ZnSiN2 [R3m, no. 160], neutral Zn-on-N antisite (Zn_N) (next to 3 Si and 1 Zn), 28-atom cell / r²SCAN / total spin magnetic moment of the cell 0.994 Bohr magnetons / largest on-site spin moment 0.074 Bohr magnetons
Mg2SnSiN4 [I-4, no. 82], neutral Si-site vacancy (V_Si), 40-atom cell / PBEsol / total spin magnetic moment of the cell 4.002 Bohr magnetons / largest on-site spin moment 0.539 Bohr magnetons
ordered Hf0.5Zr0.5O2 [I-4m2, no. 119], Sc on the Hf site (Sc_Hf), 1 in 5 / PBEsol / total spin magnetic moment of the cell 0.941 Bohr magnetons / largest on-site spin moment 0.086 Bohr magnetons
Al5GaN6 [P31m], Zn substituting for Al (site 2 of 2), 20% Zn / PBE+D3 (remark: doubtful) / total spin magnetic moment of the cell 0.154 Bohr magnetons / largest on-site spin moment 0.043 Bohr magnetons
InAl3O6 [R3], Hg substituting for Al (site 2 of 3), 1 in 12 / LDA / total spin magnetic moment of the cell 1 Bohr magnetons / largest on-site spin moment 0.153 Bohr magnetons
MnAl2O4 spinel [Fd-3m, no. 227], neutral Al-site vacancy (V_Al), 28-atom cell / LDA+U (remark: doubtful) / total spin magnetic moment of the cell 0.002 Bohr magnetons / largest on-site spin moment 4.144 Bohr magnetons
InGaAl2O6 [P-3m1, no. 164], Ti on the Al site (Ti_Al), 1 in 8 / PBEsol (remark: doubtful: the moment doesn't fit the electron count, so bands are partly filled on this k-mesh) / total spin magnetic moment of the cell 0.682 Bohr magnetons / largest on-site spin moment 0.489 Bohr magnetons
Sn4Ge2SeTe5 [P3m1], In substituting for Sn (site 1 of 4), 1 in 12 / PBEsol (remark: doubtful) / total spin magnetic moment of the cell 0.000 Bohr magnetons / largest on-site spin moment 0.000 Bohr magnetons
FePO3 [R3m, no. 160], neutral P-site vacancy (V_P), 40-atom cell / PBEsol / total spin magnetic moment of the cell 3 Bohr magnetons / largest on-site spin moment 3.743 Bohr magnetons
2H-WSSe [P63mc], Sb substituting for Se, 1 in 8 / HSE06 (remark: doubtful) / total spin magnetic moment of the cell 0.500 Bohr magnetons / largest on-site spin moment 0.098 Bohr magnetons
YLuTa2O8 [P2, no. 3], Ti on the Ta site (Ti_Ta) (site 2 of 2), 1 in 4 / WC / total spin magnetic moment of the cell 0.951 Bohr magnetons / largest on-site spin moment 0.121 Bohr magnetons
ordered GaP0.25As0.75 [I-42m, no. 121], neutral P-site vacancy (V_P), 32-atom cell / RPBE (remark: doubtful) / total spin magnetic moment of the cell 0.000 Bohr magnetons / largest on-site spin moment 0.000 Bohr magnetons